{"compound": "FeRhAl2", "space_group": "P4/mmm, No. 123", "method": "DFT (PBEsol)", "B_0 [GPa]": 202}